An O atom (bonded to 2 In and 2 Zn; 3.79 Å from the defect) at an O vacancy (charge 0; the missing O was bonded to 2 In, 1 Ga and 1 Zn; nearest metals Zn at 1.8 Å, Ga at 1.9 Å, In at 2.6 Å, In at 2.6 Å and Ga at 3.3 Å) in low-density amorphous InGaZnO₄ (4.75 g/cm³) was studied in r2SCAN (remark: not checked against measurements; a learned potential made the glass; with the core hole its sign may differ), where its O 1s XPS binding energy shift (initial-state approximation) referenced to the mean of all O sites in the defect-free film equals 0.08 eV and its initial-state oxygen 1s core-electron binding energy minus that of the same atom without the defect equals 0.28 eV.
An O atom (bonded to 2 In, 1 Ga and 1 Zn; to 1 In, 1 Ga and 1 Zn without the defect; 3.27 Å from the defect) at an O vacancy holding one H (charge +1; as H on metal; the missing O was bonded to 3 In; nearest metals In at 2.0 Å, In at 2.3 Å, In at 2.5 Å, Zn at 3.6 Å and In at 3.7 Å) in a-InGaZnO (In:Ga:Zn = 3:1:2) was studied in r2SCAN (remark: not checked against measurements; a learned potential made the glass; without the cell's charged background, about 0.2 eV higher per unit of positive charge; with the core hole its sign may differ), where its O 1s XPS binding energy shift (initial-state approximation) referenced to the mean of all O sites in the defect-free film equals 0.25 eV and its initial-state oxygen 1s core-electron binding energy minus that of the same atom without the defect equals 0.23 eV.
Within r2SCAN, an O atom (bonded to 3 In and 1 Ga; 2.68 Å from the defect) at an O vacancy holding one H (charge +1; as H on metal; the missing O was bonded to 1 In and 2 Ga; nearest metals Ga at 1.8 Å, In at 2.0 Å, Ga at 2.7 Å, Zn at 3.2 Å and In at 3.3 Å) in a-InGaZnO (In:Ga:Zn = 2:1:1) (remark: not checked against measurements; a learned potential made the glass; without the cell's charged background, about 0.2 eV higher per unit of positive charge; with the core hole its sign may differ) is found to have an O 1s XPS binding energy shift (initial-state approximation) referenced to the mean of all O sites in the defect-free film of 0.21 eV and an initial-state oxygen 1s core-electron binding energy minus that of the same atom without the defect of 0.03 eV.
Within r2SCAN, an O atom (of a hydroxyl; neighbours In at 2.21 Å (which has 5 O), In at 2.22 Å (5 O), In at 2.28 Å (5 O); H at 0.972 Å; 0.97 Å from the defect) at an O vacancy holding two H (charge +2; as one H on metal and a hydroxyl; the missing O was bonded to 4 In; nearest metals In at 2.1 Å, In at 2.5 Å, In at 2.8 Å, In at 2.9 Å and In at 3.5 Å) in amorphous In₂O₃ (remark: not checked against measurements; a learned potential made the glass; without the cell's charged background, about 0.2 eV higher per unit of positive charge; with the core hole its sign may differ) is found to have an O 1s XPS binding energy shift (initial-state approximation) referenced to the mean of all O sites in the defect-free film of 1.77 eV and an initial-state oxygen 1s core-electron binding energy minus that of the same atom without the defect of 1.81 eV.
Within r2SCAN, an O atom (bonded to 3 In and 1 Zn; to 2 In and 1 Zn without the defect; 3.01 Å from the defect) at an O vacancy holding one H (charge +1; as H on metal; the missing O was bonded to 2 In and 1 Zn; nearest metals In at 2.0 Å, Zn at 2.1 Å, In at 2.2 Å, In at 3.1 Å and Zn at 3.7 Å) in amorphous indium-zinc oxide (1:1 In:Zn) (remark: not checked against measurements; a learned potential made the glass; without the cell's charged background, about 0.2 eV higher per unit of positive charge; with the core hole its sign may differ) is found to have an O 1s XPS binding energy shift (initial-state approximation) referenced to the mean of all O sites in the defect-free film of 0.29 eV and an initial-state oxygen 1s core-electron binding energy minus that of the same atom without the defect of 0.14 eV.
Within r2SCAN, an O atom (bonded to 2 In and 2 Zn; 3.10 Å from the defect) at interstitial H (charge -1; as a hydroxyl; nearest metals Zn at 2.4 Å, Zn at 2.5 Å, In at 2.6 Å, In at 2.6 Å and In at 2.8 Å) in amorphous indium-zinc oxide (1:2 In:Zn) (remark: not checked against measurements; a learned potential made the glass; it may ionize in a larger cell; metals trap two of the electrons, and in HSE06 such forms are almost never as stable as charge +1; includes a lasting rearrangement of the glass; without the cell's charged background, about 0.2 eV higher per unit of positive charge; with the core hole its sign may differ) is found to have an O 1s XPS binding energy shift (initial-state approximation) referenced to the mean of all O sites in the defect-free film of -0.34 eV and an initial-state oxygen 1s core-electron binding energy minus that of the same atom without the defect of -0.06 eV.
An O atom (bonded to 2 Ga and 1 Zn; 3.65 Å from the defect) at interstitial H (charge -1; as H on metal; nearest metals Ga at 1.5 Å, Zn at 2.6 Å, Ga at 3.0 Å, Ga at 3.0 Å and Ga at 3.1 Å) in amorphous In-Ga-Zn oxide (In:Ga:Zn = 1:3:2) was studied in r2SCAN (remark: not checked against measurements; a learned potential made the glass; usually not the lowest form at this charge; without the cell's charged background, about 0.2 eV higher per unit of positive charge; with the core hole its sign may differ), where its O 1s XPS binding energy shift (initial-state approximation) referenced to the mean of all O sites in the defect-free film equals -0.47 eV and its initial-state oxygen 1s core-electron binding energy minus that of the same atom without the defect equals 0.04 eV.
Within r2SCAN, an O atom (bonded to 2 In and 2 Zn; 3.45 Å from the defect) at interstitial H (charge +1; as a hydroxyl; nearest metals Zn at 2.5 Å, Zn at 2.5 Å, Zn at 2.6 Å, Zn at 2.7 Å and Zn at 2.8 Å) in amorphous indium-zinc oxide (1:5 In:Zn) (remark: not checked against measurements; a learned potential made the glass; includes a lasting rearrangement of the glass; without the cell's charged background, about 0.2 eV higher per unit of positive charge; with the core hole its sign may differ) is found to have an O 1s XPS binding energy shift (initial-state approximation) referenced to the mean of all O sites in the defect-free film of 0.57 eV and an initial-state oxygen 1s core-electron binding energy minus that of the same atom without the defect of 0.26 eV.